Calculations on the gas-phase abstraction Ti(N(CH3)2)3Cp + CH3 → Ti(CH3NCH2)(N(CH3)2)2Cp + CH4 with r2SCAN-D4//ωB97X-D3(BJ) (remark: the same calculation in ωB97M-V missed its lab check on transition metals' reaction enthalpies) yield a reaction enthalpy at 298 K of -66.4 kJ/mol.
With PW6B95-D3(BJ)//ωB97X-D3(BJ), we obtain for the gas-phase reaction MoH2Cp2 + cyclo[NHSiH2NHSiH2] → MoH(NHSiH2NHSiH3)Cp2 (second reactant: a molecular model of a silazane ring of two Si; surface modeled: silicon nitride) (remark: not checked against measurements; a structure keeps a stray imaginary mode) a reaction enthalpy at 298 K of 0.2 kJ/mol.
With ωB97M-V//ωB97X-D3(BJ), we obtain for the homogeneous gas reaction SnCl₄ + GeH₃ → SnCl₃ + GeH₃Cl (abstraction route) a reaction enthalpy at 298 K of -61.2 kJ/mol, a Gibbs energy of reaction at 100 °C and 1 bar of -68.2 kJ/mol, a Gibbs energy of reaction at 200 °C and 1 bar of -70.2 kJ/mol, a Gibbs energy of reaction at 300 °C and 1 bar of -72.1 kJ/mol and a Gibbs energy of reaction at 400 °C and 1 bar of -73.9 kJ/mol.
Calculations on the protonolysis reaction SiHCl₂CH₃(g) + HCl(g) → SiHCl₃(g) + CH₄(g) with ωB97M-V//ωB97X-D3(BJ) yield a reaction enthalpy at 298 K of -80.0 kJ/mol, a Gibbs energy of reaction at 100 °C and 1 bar of -74.3 kJ/mol, a Gibbs energy of reaction at 200 °C and 1 bar of -72.5 kJ/mol, a Gibbs energy of reaction at 300 °C and 1 bar of -70.6 kJ/mol and a Gibbs energy of reaction at 400 °C and 1 bar of -68.4 kJ/mol.
With ωB97M-V//ωB97X-D3(BJ), we obtain for the gas-phase reaction Mo(CO)5 + C6H5OH → MoH(OC6H5)(CO)5 (second reactant: a molecular model of a phenolic hydroxyl; surface modeled: an oxidised carbon mask, or a resist) (remark: not checked against measurements; the path may end in a higher isomer of the product) a reaction enthalpy at 298 K of -14.0 kJ/mol, a Gibbs energy of reaction at 100 °C and 1 bar of 49.2 kJ/mol, a Gibbs energy of reaction at 200 °C and 1 bar of 67.2 kJ/mol, a Gibbs energy of reaction at 300 °C and 1 bar of 85.1 kJ/mol and a Gibbs energy of reaction at 400 °C and 1 bar of 102.9 kJ/mol.
Calculations on the protonolysis reaction W(OH)Br₄(g) + H₂O(g) → W(OH)₂Br₃(g) + HBr(g) with r2SCAN-D4//ωB97X-D3(BJ) (remark: the same calculation in ωB97M-V missed its lab check on transition metals' reaction enthalpies; strong spin-orbit coupling is left out) yield a reaction enthalpy at 298 K of -9.2 kJ/mol.
Calculations on the addition reaction RuOF₄ + N₂H₄ → Ru(NH₂NH)(OH)F₄ in the gas phase with PW6B95-D3(BJ)//ωB97X-D3(BJ) (remark: not checked against measurements; spin-contaminated) yield a reaction enthalpy at 298 K of -205.8 kJ/mol.
With PW6B95-D3(BJ)//ωB97X-D3(BJ), we obtain for the gas-phase ligand exchange Mo((CH3)3CN)2(N(CH3)2)2 + BH3 → MoH((CH3)3CN)2(N(CH3)2) + BH2N(CH3)2 (remark: not checked against measurements) a reaction enthalpy at 298 K of -115.8 kJ/mol.